reaction Mo((CH<sub>3</sub>)<sub>3</sub>CN)2(N(CH<sub>3</sub>)<sub>2</sub>)2* → Mo((CH<sub>3</sub>)<sub>3</sub>CN)2(N(CH<sub>3</sub>)<sub>2</sub>)* + N(CH<sub>3</sub>)<sub>2</sub>* on Mo(321) precovered with 5.4 CH<sub>3</sub> per nm², lateral cell area: 1.67 nm² by RPBE//rev-vdW-DF2 (remark: the barrier may be far too high, as the path may not begin at the reactant's lowest pose; the saddle has no imaginary mode on a rigid slab; the layer rearranges into a higher form than its reference, and a lower one may exist; the search may have missed a lower arrangement of the layer) → E<sub>TS</sub> − E(gas-phase reactant) 4.93 eV, ΔΔE_TS (covered − clean, each vs. gas phase) 5.11 eV
the reaction (CH3)2NNH2* → N(CH3)2* + NH2* on Ir(111) precovered with 1.9 (MeCp) per nm², 1.61 nm² cell by r2SCAN+rVV10//rev-vdW-DF2 (remark: the same calculation in rev-vdW-DF2 missed its lab check on clean surfaces' barriers; any barrier to entering the layer is left out) → E<sub>TS</sub> − E(gas-phase reactant) -1.31 eV
reaction Rh(acac)(cod)* → Rh(cyclo[CCH2CH2CHCHCH2CH2CH])(acac)* + H* on Rh(211) precovered with 7.9 NH per nm², 1.78 nm² cell, acac: acetylacetonate, cod: 1,5-cyclooctadiene by RPBE//rev-vdW-DF2 (remark: the surface itself rearranges; the layer rearranges into a higher form than its reference, and a lower one may exist; any barrier to entering the layer is left out) → E<sub>TS</sub> − E(gas-phase reactant) 2.55 eV
HCOOH(ads) → HCOO(ads) + H(ads) on Ru(10-15) at a C<sub>2</sub>H<sub>5</sub> precoverage of 5.9 nm⁻², lateral cell area: 1.35 nm² by r2SCAN+rVV10//rev-vdW-DF2 (remark: the same calculation in rev-vdW-DF2 missed its lab check on clean surfaces' barriers; the layer has a lower arrangement that the search missed; the layer rearranges into a higher form than its reference, and a lower one may exist; the search may have missed a lower arrangement of the layer; any barrier to entering the layer is left out) → E<sub>TS</sub> − E(gas-phase reactant) -0.44 eV
SiHCl<sub>3</sub>* → SiCl<sub>3</sub>* + H* on O-precovered, Si-terminated Mo<sub>3</sub>Si(110) (16.3 O/nm²), lateral cell area: 1.35 nm² by rev-vdW-DF2 (remark: this method missed its lab check on clean surfaces' barriers; the surface itself rearranges; counts from the reactant's rearranged layer; the top may be too high, as its layer is in a higher form than the reactant's; the search may have missed a lower arrangement of the layer; may include a further rebuilding of the surface; only an estimate, as no saddle converged) → E<sub>TS</sub> − E(gas-phase reactant) 0.81 eV
splitting of surface-bound Si<sub>2</sub>H<sub>6</sub> into adsorbed SiH<sub>3</sub>SiH<sub>2</sub> and one hydrogen adatom on the silicon-terminated (112) face of tetragonal MoSi<sub>2</sub> precovered with 8.1 chlorine atoms per square nanometer, lateral cell area: 1.24 nm² by RPBE//rev-vdW-DF2 (remark: the layer has a lower arrangement that the search missed; the saddle has no imaginary mode on a rigid slab; the surface itself rearranges; the layer rearranges into a higher form than its reference, and a lower one may exist; may include a further rebuilding of the surface) → E<sub>TS</sub> − E(gas-phase reactant) 1.64 eV, ΔΔE_TS (covered − clean, each vs. gas phase) 0.97 eV
adsorbed Al(C<sub>2</sub>H<sub>5</sub>)<sub>3</sub> splitting into adsorbed Al(C<sub>2</sub>H<sub>5</sub>)<sub>2</sub> and adsorbed C<sub>2</sub>H<sub>5</sub> on the Al-terminated (100) facet of RuAl, precovered with 7.4 CO nm⁻², lateral cell area: 1.07 nm² by r2SCAN+rVV10//rev-vdW-DF2 (remark: the same calculation in rev-vdW-DF2 missed its lab check on clean surfaces' barriers; the barrier may be too high, as the path starts above the reactants' lowest state; the surface itself rearranges; the layer rearranges into a higher form than its reference, and a lower one may exist; any barrier to entering the layer is left out; an earlier saddle may be higher) → E<sub>TS</sub> − E(gas-phase reactant) -0.84 eV
reaction Ni(dmap)2* → Ni(dmap)* + dmap* on Ni/Si-terminated NiSi(111) precovered with 10.4 O per nm², 1.54 nm² cell, dmap: 1-dimethylamino-2-propoxide by rev-vdW-DF2 (remark: this method missed its lab check on clean surfaces' barriers; the layer has a lower arrangement that the search missed; the barrier may be far too high, as the path may not begin at the reactant's lowest pose; the surface itself rearranges; counts from the reactant's rearranged layer; the top may be too high, as its layer is in a higher form than the reactant's; may include a further rebuilding of the surface; a lower path may have been missed; any barrier to entering the layer is left out) → E<sub>TS</sub> − E(gas-phase reactant) -1.55 eV
reaction AlCpI2* → AlCpI* + I* on Al/Co-terminated CoAl(110) by r2SCAN+rVV10//rev-vdW-DF2 (remark: the same calculation in rev-vdW-DF2 missed its lab check; close to its periodic image, so may depend on the cell's size; the slab's lower magnetic state isn't used) → E<sub>TS</sub> − E(gas-phase reactant) -4.15 eV
Si<sub>2</sub>H<sub>6</sub>* → SiH<sub>3</sub>SiH<sub>2</sub>* + H* on F-precovered, Si-terminated NbSi<sub>2</sub>(10-12) (16.3 F/nm²), lateral cell area: 1.53 nm² by rev-vdW-DF2 (remark: this method missed its lab check on clean surfaces' barriers; the layer has a lower arrangement that the search missed; the surface itself rearranges; the layer rearranges into a higher form than its reference, and a lower one may exist; may include a further rebuilding of the surface) → E<sub>TS</sub> − E(gas-phase reactant) 1.25 eV
AlI<sub>3</sub>(ad) → AlI<sub>2</sub>(ad) + I(ad) on Al/Ir-terminated IrAl(110) precovered with 7.8 × 10¹⁴ Cl atoms/cm², lateral cell area: 1.02 nm² by r2SCAN+rVV10//rev-vdW-DF2 (remark: the same calculation in rev-vdW-DF2 missed its lab check on clean surfaces' barriers; the barrier may be too high, as the path starts above the reactants' lowest state; any barrier to entering the layer is left out; the saddle is mainly another motion than the bond's breaking) → E<sub>TS</sub> − E(gas-phase reactant) -0.54 eV
transfer of one hydrogen atom from SiH<sub>3</sub>N(CH<sub>3</sub>)<sub>2</sub>* to the surface, leaving SiH<sub>2</sub>N(CH<sub>3</sub>)<sub>2</sub>*, on CoSi(100) (Co/Si-terminated, 3.4 preadsorbed CH<sub>2</sub>CHCH<sub>2</sub>/nm²), lateral cell area: 1.17 nm² by r2SCAN+rVV10//rev-vdW-DF2 (remark: the same calculation in rev-vdW-DF2 missed its lab check on clean surfaces' barriers; the barrier may be too high, as the path starts above the reactants' lowest state; the layer rearranges into a higher form than its reference, and a lower one may exist; the slab's lower magnetic state isn't used) → E<sub>TS</sub> − E(gas-phase reactant) -0.75 eV, ΔΔE_TS (covered − clean, each vs. gas phase) 1.50 eV